Computed values

According to HISS, LuAgSSe (space group R-3m, #166) (biaxial ε_∥ = -1.5%, (11-20) plane) has a calculated minimum direct band gap of 2.812 eV.
According to HSE06, AcCuTeO6 (space group P312, #149) (shear strain of +2.4% between the [11-20] and [0001] directions) has a ⟨d_NN⟩ of 1.987 Å, a shortest O–neighbor distance in the first coordination shell of 1.916 Å and a maximum distance from O to its first-shell neighbors of 1.986 Å.